First-principles data

1. Si2C3 [R3m]: DFT-LDA volume 9.1 Å³/atom
2. ordered In₀.₂₅Ga₀.₅Al₀.₂₅Sb [Pmm2], -0.5% uniaxial strain along [100]: DFT (PBEsol) volume 30.1 Å³/atom
3. MoSTe [R3m], +2% uniaxial strain along [1-100]: DFT-LDA calculated band gap 0.42 eV
4. 2H-SnS2 [P-3m1]: PBE+D3(BJ) energy relative to the Fd-3m structure -5.06 meV/atom
5. Mg2C [Fm-3m], -2.4% uniaxial strain along [001]: r2SCAN+D4 volume 12.8 Å³/atom
6. Ba2TiSnO6 [Amm2], +0.8% uniaxial strain along [100]: rigid-ion Morse (force field) (remark: doubtful) volume 13.5 Å³/atom
7. ordered ReS₁.₅Se₀.₅ [Pm]: PBE+D3(BJ) volume 17.8 Å³/atom
8. ordered MgSn₀.₅Si₀.₅N₂ [I4̄]: PET-OMat-S+D3(BJ) (machine-learned potential) volume 12.2 Å³/atom